DFT results

When interstitial Te inside the layer in free-standing monolayer GaTe is calculated with r2SCAN+rVV10, the most stable charge state for EF at midgap is 0.00 e. When Zn on B's site in free-standing monolayer h-BN is calculated with HSE06 hybrid DFT, the most stable charge state for EF at midgap is -1 e, the stable charge state, max. is 0.00 e and the q_min (stable charge states) is -1 e. We ran dielectric-dependent range-separated hybrid r2SCAN on Mo adatom on a freestanding 2H-MoS₂ monolayer and found that its most stable charge state for EF at midgap is 1 e, its stable charge state, max. is 1 e and its q_min (stable charge states) is -1 e. When H adatom on a freestanding 2H-MoTe₂ monolayer is calculated with dielectric-dependent range-separated hybrid r2SCAN, the most stable charge state for EF at midgap is 1 e, the stable charge state, max. is 1 e and the q_min (stable charge states) is -1 e. We ran dielectric-dependent range-separated hybrid r2SCAN on Ni adatom on a freestanding 2H-WS₂ monolayer and found that its most stable charge state for EF at midgap is 0.00 e, its stable charge state, max. is 1 e and its q_min (stable charge states) is 0.00 e. We ran HSE06 hybrid DFT on Pd adatom on a freestanding 2H-WSe₂ monolayer and found that its most stable charge state for EF at midgap is 0.00 e and its only stable defect charge is 0.00 e.